Calculated properties

Crystal; Space group; Case; Functional; Remark; Result; lab value
ScPd2Ga; P63/mmc; (10-10) face, 11.1 Å thick; mBEEF; -; electronic DOS in a window of about ±0.2 eV centered on the Fermi energy 0.613 states/eV per atom; -
Rb2Cu2HfTe4; C222; -; r²SCAN; -; K0 25 GPa; -
CoPt2Cu2; R3m; (11-20) face, 6.7 Å thick; r²SCAN; -; surface energy σ 1.94 J/m²; -
AgNCO; P21/m; 2D sheet, 1 ML; HSE06+D3; -; calculated band gap 4.58 eV; -
CoPt3Ni2; C2/m; (100) face, 12.9 Å thick; PBEsol+SOC; -; electron work function 5.34 eV; -
LaAuAs; P63/mmc; substitutional Sn on the As site, substitution level 1/8; mBEEF; doubtful: it includes the strain energy of another functional's geometry; substitutional energy 0.59 eV; -
ordered Mg4Ag3Al0.5Ga0.5; I4/mmm; -; PBEsol; -; cell volume per atom 18.0 Å3/atom; -
Ga3Bi; P4mm; substitutional Si on the Ga site (next to 4 Bi and 4 Ga), substitution level 1/24; PBEsol; -; electronic DOS in a window of about ±0.4 eV centered on the Fermi energy 0.442 states/eV per atom; -
indium(III) telluride; Cm; -; mBEEF; -; "calculated largest Eg near the Fermi energy 0.599 eV; calculated HOMO-LUMO gap 0.599 eV"; In2Te3 (α, F-43m): band gap 1.1 eV (298 K)
RhPt4Al5; P4/m; (101) face, 5.6 Å thick; r2SCAN+SOC; -; electronic DOS in a window of about ±0.2 eV centered on the Fermi energy 0.368 states/eV per atom; -
La2PdAs2; P63/mmc; -; N12; -; electronic DOS in a window of about ±0.4 eV centered on the Fermi energy 0.301 states/eV per atom; -
ScRu2CoGa4; R-3m; (11-20) face, 6.4 Å thick; PET-OMat-S (machine-learned potential); -; surface energy σ 1.26 J/m²; -